Simulation summary

1. silanol-terminated SiO2 (α-cristobalite, (101) face) with 4.9 single ≡Si–OH sites per nm², N atom (in a molecule with no bond to the surface; bonded to 2 C and Si; accepting an H bond from O) of intact adsorbed SiMe3(NMe2), coverage 0.61 per nm²: r2SCAN ΔSCF on r2SCAN+rVV10 geometries (remark: not checked against measurements) binding-energy offset of the N 1s XPS peak from that of N bonded to 2 C and one Si in gas-phase N-(trimethylsilyl)dimethylamine 0.63 eV, initial-state contribution to ΔE_B(N 1s), referenced to the N site with one Si and 2 C neighbors in (CH3)3SiN(CH3)2(g) 1.37 eV, final-state contribution to the N 1s core-level shift relative to N bonded to 2 C and Si in gas-phase SiMe3(NMe2) -0.74 eV
2. N2(ads) on clean Co(0001), coverage 1.19 per nm², intact: r2SCAN+rVV10 d_min(N_ads-Co_surf) 1.84 angstrom, largest N-N bond length change upon adsorption 0.018 angstrom
3. gas-phase reaction Zn(C2H5)Br → ZnHBr + C2H4: ωB97M-V//PBE0-D3(BJ) (remark: not checked against measurements) reaction enthalpy Δ_rH at T = 298 K 104.3 kJ/mol
4. one absorbed water molecule (undissociated or split into a hydroxyl pair) in an amorphous oxide with cation ratio In:Ga:Zn = 5:1:6, mean over sites beside voids, Fermi level at the conduction band minimum, against water vapour: HSE06 (remark: a learned potential made the glass; not checked against measurements, and a related check on crystals missed; without dispersion) formation energy (charge 0, as two hydroxyls) -0.88 eV, formation energy (charge 0, as a whole molecule) -0.36 eV
5. short-circuited Pt(111)/wurtzite Al0.67Sc0.33N(0001)/Pt(111) capacitor, 16 cation planes thick, ordered alloy with zigzag chains of the rarer cation, fcc Pt strained to fit the film, abrupt single-domain model, planes counted from the interface that the polarization points away from: r2SCAN+rVV10 (remark: not checked against measurements) average cation charge from Bader analysis in cation layer 7 2.23 e, average cation charge from Bader analysis in cation layer 8 2.23 e, average cation charge from Bader analysis in cation layer 9 2.23 e, average cation charge from Bader analysis in cation layer 10 2.23 e, average cation charge from Bader analysis in cation layer 11 2.23 e, average cation charge from Bader analysis in cation layer 12 2.23 e
6. bare Mo(110) versus 4H-SiC(0001), with one H on each top Si atom, initial uptake of MoO2Cl2 with no inhibitor, precursor at 10 Pa: transition-state theory on r2SCAN+rVV10 (no better than guessing on published processes) (remark: this method missed its lab check on sticking probabilities; first steps on ideal surfaces, not a film's selectivity; the limits are for a further step that takes 1 s or no time; this approach missed its lab check on selectivity; uptake on Mo(110) may be too high) lower limit of log10 of the uptake rate on Mo(110) over that on H-terminated SiC (400 °C) 11.3, lower limit of log10 of the uptake rate on Mo(110) over that on H-terminated SiC (550 °C) 10.1, upper limit of log10 of the uptake rate on Mo(110) over that on H-terminated SiC (400 °C) 12.4, upper limit of log10 of the uptake rate on Mo(110) over that on H-terminated SiC (550 °C) 13.2
7. the (31-43) twin boundary in hcp Hf: r2SCAN + Landauer transport (remark: this method missed its lab check; may depend on the cell's size) specific resistance 3.35 fΩ m², mean electron reflectivity 63.4 %, Landauer–Büttiker conductance per unit area 0.1896 ×10¹⁵ S/m²
8. amorphous In-Zn oxide (In:Zn = 1:5), Zn atom (bonded to 5 O; to 4 O without the defect; 3.60 Å from the defect) at an O vacancy holding one H (charge -1; as H on metal; the missing O was bonded to 4 Zn; nearest metals Zn at 1.8 Å, Zn at 1.9 Å, Zn at 2.2 Å, Zn at 2.8 Å and Zn at 3.4 Å): r²SCAN (remark: not checked against measurements; a learned potential made the glass; it may ionize in a larger cell; metals trap two of the electrons, and in HSE06 such forms are almost never as stable as charge +1; without the cell's charged background, about 0.2 eV higher per unit of positive charge; with the core hole its sign may differ) initial-state Zn 1s core-level binding energy shift relative to the Zn average in the defect-free film 0.84 eV, defect-induced initial-state shift in the Zn 1s binding energy of the same atom -0.11 eV
9. BCl2 adsorbed on Mo(321) with an B precoverage of 23.4 nm⁻², 1.11 nm² cell: rev-vdW-DF2 (remark: the layer has a lower arrangement that the search missed) shortest adsorbate-surface B-B bond length 1.74 angstrom, d_min(Cl–Mo), adsorbate Cl to surface Mo 2.90 angstrom, maximum Cl–B bond distance in the adsorbate 1.86 angstrom
10. reaction MoO* → Mo* + O* on Mo/N-terminated β-Mo2N(001): harmonic transition-state theory on optB88-vdW//rev-vdW-DF2 (remark: the same calculation in rev-vdW-DF2 missed its lab check on barriers; the saddle has no imaginary mode on a rigid slab) log10 k_f(200 °C) in s⁻¹ 1.2, log10 k_f(300 °C) in s⁻¹ 3.3, log10 k_f(400 °C) in s⁻¹ 4.8, log₁₀(k_−1/s⁻¹), reverse step, per site with θ = 1 for each reacting adsorbate, T = 300 °C 9.4
11. HfO2/nitrided SiO2 on Si(001), O atom (bonded to 2 Si at 1.69 to 1.75 Å and 1 Hf at 2.31 Å; 0.2 Å into the amorphous SiO2 from the SiO2/HfO2 interface nearest the channel's lower face) in a stack: HSE06 ΔSCF (remark: atoms' shifts narrowly missed their lab check; one small model of the interface) ΔE_B(O 1s) relative to the average inside the amorphous SiO2 on the upper channel face 0.60 eV
12. Si dangling bond back-bonded to three C atoms near the interface of SiO2 on the polar faces of 4H-SiC (model 3), 0.6 Å into the 4H-SiC from interface 1, the Si face, (0001), of 4H-SiC against SiO2, total charge 0, reaction: Si• + H2 → Si-H + H: r2SCAN+rVV10 (remark: one path at one site in one model; the released atom ends up bonded, not free; the reactants have a lower arrangement; the same calculation in HSE06 missed its lab check) activation energy of the forward reaction 0.38 eV, energy of reaction (final minus initial state) -1.75 eV